First-principles data

Hf2N2Te (#71); HSEsol; atomic volume: 19 Å^3/atom
S3O8 (#1); HSEsol; enthalpy of formation: -1.1 eV atom⁻¹